Calculated properties

Within r²SCAN+rVV10 on rescaled r²SCAN geometries, C bound to the B vacancy in TaB2 in #191 (C adjacent to 3 B) (remark: not checked against measurements; the real crystal is probably full of vacancies, unlike this ideal one) is found to have a binding energy of interstitial carbon to the vacancy excluding ZPE (positive for attraction) of 2.29 eV and a vacancy trap binding energy for the carbon interstitial (attraction positive, r2SCAN ZPVE included) of 2.35 eV.